gaseous Ga(iPr-amd), iPr-amd: N,N'-diisopropylacetamidinato by PBE0-D3(BJ) -> shortest centre–ligand Ga–N bond length 2.122 Å, longest Ga–N distance from central atom to ligand 2.131 Å, partial charge on the central Ga from IAO population analysis 0.28 e, Q_Bader of the central Ga 0.63 e
monoclinic MoP4 in No. 15 by optB88-vdW//rev-vdW-DF2 (remark: not checked against measurements) -> ΔG_f at T = 200 °C (harmonic, reference states: solid Mo, black P) -0.315 eV per atom, ΔG_f at T = 300 °C (harmonic, reference states: solid Mo, black P) -0.310 eV per atom, ΔG_f at T = 400 °C (harmonic, reference states: solid Mo, black P) -0.304 eV per atom
GeAsSe in Pnna, interstitial Cl by DD-RSH-CAM -> Cl–As nearest-neighbour bond length for charge +1 2.14 Å, Cl–Ge nearest-neighbour bond length for charge -1 2.78 Å
an adatom of Cu on free-standing monolayer 2H-MoS2 by r²SCAN+rVV10+SOC (remark: depends on the cell's size; such values missed their lab check) -> charge-state transition level (−/0) referenced to the VBM 2.15 eV, charge-state transition level (−/0) under the CBM -0.42 eV, ε(0/-1) vs. vacuum -3.97 eV
Na2Si2O5 with an amorphous structure, reaction Si-O + H2O → Si-OH + H-O of one molecule with one Si-O bond, at one 1.58 Å bond picked as typical, with the attacked Si bonded to 4 O, and the leaving O to 1 Si and 3 Na at angles of 92°, 108° and 132° to the bond by r²SCAN on r²SCAN+rVV10 geometries (remark: barely checked against measurements; a learned potential made the glass; other bonds change too; probably about 0.2 eV too low, to judge by coupled cluster on molecules; the search is unsure in glasses with a metal; includes the molecule's move from another atom, where it may react more easily; the attacked bond doesn't fully break) -> activation energy E_a from the lowest-energy pre-reaction state at the bond 0.87 eV
surface reaction HCOOH_ads → CHOH_ads + O_ads on Ru(0001) with 9.8 × 10¹⁴ cm⁻² of preadsorbed CO, 1.02 nm² cell by harmonic transition-state theory on RPBE//rev-vdW-DF2 (remark: any barrier to entering the layer is left out) -> decadic logarithm of the reactive sticking coefficient at 300 °C in the absence of blocking by the layer -21.1
gas-phase reaction ScCl3(NHMe2) → ScCl3 + HNMe2 by CCSD(T)//PBE0-D3(BJ) (remark: not checked against measurements) -> bond-breaking enthalpy at 298 K 187.5 kJ mol⁻¹
aqueous cleavage of the Si-Si bond of Si(AsH2)(SiH3)(OH)-SiH3 (a cluster model of silicon with arsenic) by water, 3 further explicit waters, in pure water, direct path with no adduct by ωB97M-V/SMD//B3LYP-D4 (remark: this method missed its lab check) -> E_el(reactant complex) − E_el(separated reactants) -32.6 kJ mol⁻¹, electronic energy of the first transition state relative to the separated reactants (Si-O forms, Si-Si breaks and H transfer) 58.7 kJ/mol, electronic energy of the reaction intermediate (bond broken, new group bound to the centre) relative to the isolated reactants 53.1 kJ mol⁻¹, second-step (3 H transfers) transition-state electronic energy relative to the reactants at infinite separation 56.9 kJ mol⁻¹, electronic energy change from the isolated reactants to the product complex -121.1 kJ mol⁻¹
a-Al2O3 (7.2 OH/nm²), reaction SiH3(nBu) → SiH2(nBu)* + H* (SiH3(nBu) = butylsilane), 1.11 nm² cell by r²SCAN+rVV10 (remark: this method missed its lab check on barriers; includes a surface proton's move; one patch of a glass that a learned potential made; the slab has a lower form) -> E_a from the adsorbed state 0.96 eV
a free-standing (101) film of 6 cation layers cut from tetragonal (P42/nmc) HfO2, indexed on a 3.6 × 3.6 × 5.2 Å cell, bare, doped with 2 N for O and 1 O vacancy per 45 Å² cell, dopants in the outermost cation layer by r²SCAN+rVV10 (remark: this method missed its lab check; the doped film is only metastable; the doped film is only metastable with the dopants in the middle) -> segregation energy relative to the middle of the film (negative if favorable) -0.304 eV per N
N dangling bond (backed by three Ga) with added H near the interface of SiO2 on the polar faces of GaN, 1.1 Å into the GaN from interface 2, the N face, (000-1), of GaN against SiO2 by r²SCAN (remark: one site in one model; a lower structure may be missing; not checked against measurements) -> energy released on binding a free H atom, with the defect in charge state 0 both before and after 4.92 eV, energy released on binding a free H atom when E_F lies at the top of the GaN valence band 4.92 eV, energy gain on capture of a neutral H atom from vacuum (Fermi level at the centre of the GaN gap, positive if exothermic) 4.92 eV, binding energy relative to an isolated H atom with the Fermi level at the conduction band minimum of GaN (positive = bound) 3.75 eV
reaction Ti(CH3NCH2)(N(CH3)2)* → Ti(N(CH3)2)* + CH3NCH2* on Al-terminated γ-TiAl(110) by rev-vdW-DF2 -> transition-state Ti–N bond length for the bond being broken 3.69 Å, magnitude of the TS imaginary frequency with the slab atoms held fixed 34 cm-1, net Bader charge of the adsorbate at the transition state -1.46 e, zero-point energy correction to the forward activation energy -0.02 eV
H/Si(100)-(2×1) with H-Si-Si-H dimers, etch step (*Si)2(*SiH)Si(CH3) + HCl(g) → (*Si)2SiCl(CH3) + *SiH2 (HCl breaking the Si-Si dimer bond), 1.18 nm² cell by r²SCAN+rVV10 -> Si-Cl distance at the transition state (a bond that the reaction forms) 3.20 Å, Si-H distance at the transition state (a bond that the reaction forms) 1.72 Å, chlorine–hydrogen separation in the transition state for the bond that breaks 1.89 Å, TS bond distance of the Si–Si bond cleaved in the reaction 2.90 Å, TS imag. freq. (lower limit) 621 cm-1
ion-pair production in the gas phase (e + HfHCl2 → HfCl2⁺ + H⁻ + e) by B2GP-PLYP-D3(BJ)//ωB97X-D3(BJ) (remark: not checked against measurements) -> thermochemical onset at 0 K 9.93 eV
a-TiO2 (4.1 OH/nm²), tricarbonyl(trimethylenemethane)ruthenium adsorbed on a full inhibitor layer of pyridine (bound by pyridine + H* → C5H6N*; 1.4 per nm²), less one molecule per cell,, 1.46 nm² cell by optB88-vdW//r²SCAN+rVV10 (remark: not checked against measurements; one patch of a glass that a learned potential made) -> adsorption energy for molecular (undissociated) adsorption, negative if favourable -0.81 eV
H2O2 adsorbed on the clean Cu(111) surface, coverage 1.14 per nm², intact by vdW-DF2 (remark: at best metastable, as a reacted form is lower in r2SCAN+rVV10) -> shortest O-Cu bond length between adsorbate and surface 2.37 Å
SiH3CH2CHCH2(ads) → SiH2CH2CHCH2(ads) + H(ads) on NiSi(111) with mixed Ni/Si termination by RPBE//rev-vdW-DF2 -> reaction barrier measured from the adsorbed reactant 0.40 eV, E_TS − E(gas-phase reactant) -0.33 eV
wurtzite AlN in P63mc, B on Al's site next to Si on Al's site, charge +1, atom: Si with 4 N at 1.72 to 1.79 Å, part of the defect by r²SCAN ΔSCF (remark: such values missed their lab check; the frozen core may make Si's shifts 10 to 20% too large) -> Si 2p core-level binding energy shift relative to substitutional Si on the Al site in charge state +1 -0.50 eV, initial-state Si 2p binding-energy shift with respect to the Si_Al defect with charge +1 -0.50 eV, final-state contribution to the Si 2p core-level shift relative to Si on the Al site in charge state +1 0.00 eV
gas-phase BOCl2 fragmenting into BCl2 and atomic oxygen by B2GP-PLYP-D3(BJ)//ωB97X-D3(BJ) (remark: not checked against measurements) -> bond dissociation energy at 0 K 5.70 eV
bare RuAl(110) surface, C atom (bonded to 2 H and C, and to 2 Ru of the surface; one of 2 alike) of intact adsorbed (2,4-dimethylpentadienyl)(ethylcyclopentadienyl)ruthenium, coverage 1.00 per nm² by r²SCAN+rVV10 (remark: partly dissociated, with a bond stretched by over 18%) -> distance from C to its nearest bonded H neighbour 1.10 Å, length of the longest carbon–hydrogen bond 1.18 Å, C–C bond length 1.50 Å, closest C–Ru contact distance to the surface 2.17 Å, longest C–Ru(surf) bond length 2.39 Å, height above the topmost non-hydrogen atom of the adsorbate-free surface 1.9 Å
BF3 adsorption complex on OH-covered amorphous InGaZnO4, with 6.9 OH groups/nm², coverage 0.86 per nm², intact by r²SCAN+rVV10 (remark: partly dissociated, with a bond stretched by over 18%; one small patch, and a learned potential made the glass; the surface is metastable, as it has a lower form; a bond of the surface opens) -> shortest F-Ga bond length between adsorbate and surface 1.90 Å, shortest B-O bond length between adsorbate and surface 1.42 Å, shortest O-H···F hydrogen bond length, from surface H to acceptor F 1.80 Å, largest Δr(B–F) upon adsorption 0.273 Å
bare TiN(100) surface, reaction [CH3S]* + MoCl5 → Cl* + [CH3S]MoCl4 at a full inhibitor layer of methanethiol (bound by MeSH → CH3S* + ½ H2; 6.2 per nm²), 1.78 nm² cell by rev-vdW-DF2//r²SCAN+rVV10 (remark: not checked against measurements; from a constrained structure, not a true saddle) -> TS energy relative to separated reactants -0.13 eV
IrCl3/Ir(111) adsorption system by detailed balance with unit sticking on optB88-vdW//rev-vdW-DF2 (remark: the same calculation in rev-vdW-DF2 missed its lab check on binding energies) -> log₁₀ of the desorption rate coefficient in s⁻¹ at 200 °C -29.2, log₁₀ of the desorption rate coefficient in s⁻¹ at 300 °C -20.9, log₁₀ of the desorption rate coefficient in s⁻¹ at 400 °C -15.1
Al8Mo3 in C2/m, (010) top surface, current in that plane and perpendicular to [100], single crystal with fully diffuse surfaces by r²SCAN + a Boltzmann size-effect model (remark: not checked against measurements; its bulk resistivity comes from a calculation that missed its lab check; it has a gap in HSE06, so may be no metal) -> resistivity of a 5 nm wide square wire at 295 K 977 μΩ·cm, resistivity of a 10 nm wide square wire at 295 K 591 μΩ·cm, resistivity of a 20 nm wide square wire at 295 K 388 μΩ·cm
amorphous In-Ga-Zn oxide (In:Ga:Zn = 1:1:2), O atom (neighbours Ga at 1.80 Å (which has 4 O), Ga at 2.06 Å (6 O), In at 2.11 Å (5 O); 3.51 Å from the defect) at an O vacancy (charge 0; the missing O was bonded to 1 In, 1 Ga and 2 Zn; nearest metals Zn at 1.6 Å, Zn at 1.7 Å, In at 2.1 Å, Ga at 2.9 Å and Ga at 3.7 Å) by HSE06 ΔSCF on r²SCAN geometries (remark: not checked against measurements; a learned potential made the glass; includes a lasting rearrangement of the glass) -> O 1s chemical shift in binding energy, referenced to the average of all O sites in the defect-free film -0.16 eV
gaseous MoBr2(CO)4, name: dibromotetracarbonylmolybdenum by ωB97M-V//ωB97X-D3(BJ) -> spin multiplicity of the lowest electronic state 3
third transition state in the aqueous cleavage of the Si-O bond of Si(OSiH3)2F-OSiH3 (a cluster model of SiO2) by water (helped by NH4⁺), 3 further explicit waters, etchant at 1 mol/L, associative path; at this point: H transfer by ωB97M-V/SMD//B3LYP-D4 -> WBI(Si–O_leaving) 0.44, q_IAO(central Si) 1.90 e, IAO-derived partial atomic charge on the O being displaced -0.92 e
the reaction SiHF2* → SiHF* + F* on Rh(111) by RPBE//rev-vdW-DF2 -> reaction barrier measured from the adsorbed reactant 1.37 eV
gaseous TaMe3⁻, doublet, anion of: trimethyltantalum by ωB97X-D3(BJ) (remark: a ground state's spin is unsure) -> Hirshfeld charge on Ta 0.08 e, q_Hirshfeld per Me ligand -0.36 e, Hirshfeld N_α − N_β for the Ta atom 0.94, min. Hirshfeld spin pop., single CH3 ligand 0.00, maximum Hirshfeld spin population on a single CH3 ligand 0.03
m-HfO2(010) with TiN(001) top and bottom electrodes and 7.5 additional O atoms per nm², added Al atom (bonded to 5 O at 1.82 to 1.87 Å; 3.4 Å into the monoclinic HfO2(010) from the electrode's outer plane) at Al on Hf's site (3.4 Å into the monoclinic HfO2(010) from the electrode's outer plane) in a stack by LAK ΔSCF on r²SCAN geometries (remark: atoms' shifts narrowly missed their lab check; one small model of the interface; the oxide's binding energies are probably too high) -> Al 2p BE (vs. E_F, calibrated to one measured line) 74.37 eV
F⁻ attack on the germanium model cluster GeH(OH)2-GeH3 with Ge–Ge bond rupture in aqueous solution, 3 further explicit waters, etchant at 1 mol/L, associative path by ωB97M-V/SMD//B3LYP-D4 (remark: this method missed its lab check) -> Gibbs free energy of the reactant complex relative to the separated reactants at 25 °C 28.3 kJ mol⁻¹, relative free energy ΔG of the adduct IM1 at 25 °C (separated reactants taken as zero) 43.5 kJ mol⁻¹, Gibbs energy change from the separated reactants to transition state 2 (Ge–Ge bond scission) at 25 °C 109.6 kJ mol⁻¹, Gibbs energy of the 2nd intermediate with respect to the infinitely separated reactants at 25 °C (bond ruptured, new group attached to the centre) 106.7 kJ mol⁻¹, ΔG(isolated reactants → TS3) at 25 °C with the Ge-O bond forming in TS3 112.9 kJ mol⁻¹, G(Int3) − G(separated reactants) at 25 °C (Int3: bond cleaved, new group on the centre) 105.2 kJ mol⁻¹
Co(0001) surface with a full monolayer of hydrogen adsorbed at fcc sites, reaction BuSH → SBu* + H* (by S-H scission; BuSH = butanethiol), 0.84 nm² cell, gas at 10 Pa by transition-state theory on optB88-vdW//r²SCAN+rVV10 (remark: r2SCAN+rVV10 missed its lab check on sticking probabilities) -> k_B T² d ln k/dT for the reaction from the adsorbed state at 250 °C 0.99 eV, log10 of the rate constant from the adsorbed state in s⁻¹ at 250 °C 2.1, log10(k_rev/s⁻¹) at 250 °C 12.4, log10 of the reactive uptake coefficient at 250 °C -9.1